Calculated properties

[HISS] vanadium nitride (110) surface [No. 109], 5.6-Å-thick slab: electron affinity = 2.48 eV
[HSEsol] indium monotelluride [No. 166], 2D sheet, 1L: electron affinity = 3.80 eV
[r2SCAN] La1 O2 (010) surface [No. 12], 10.2-Å-thick slab: electron affinity = 0.73 eV
[HSEsol] Ga3Al2SbN3As3 [P31m], (10-10) surface, 5.1 Å film: electron affinity = 3.99 eV
[SCAN+rVV10] O6 Pt1 Sr1 W1 (11-20) surface [No. 149], 10.5-Å-thick slab (remark: doubtful: a missing or small moment may come from starting with too little spin, or none): electron affinity = 5.58 eV
[HSE06] Gd2S3-type yttrium oxide (001) surface, 12.8-Å-thick slab: electron affinity = 1.25 eV; vs measured: Y2O3 (Ia-3): electron affinity 1.84 eV
[PBEsol+D3(BJ)] MgGa2SiN4 [I-42m], (100) surface, 11.4 Å film: electron affinity = 5.57 eV
[r2SCAN] In1 N3 Sc2 (010) surface [No. 59], 9.1-Å-thick slab: electron affinity = 2.57 eV
[TM] TlSe-type InGaTe2 (100) surface, 4.1-Å-thick slab: electron affinity = 4.43 eV
[HSE06] anticotunnite lithium oxide (001) surface, 14.6-Å-thick slab: electron affinity = 0.84 eV
[HSE06+D3] Pd1 Se4 Sn1 [No. 12], 2D sheet, 2-layer: electron affinity = 4.92 eV
[PBEsol] Al1 Ga3 In1 Sb5 (010) surface [No. 8], 4.4-Å-thick slab: electron affinity = 3.85 eV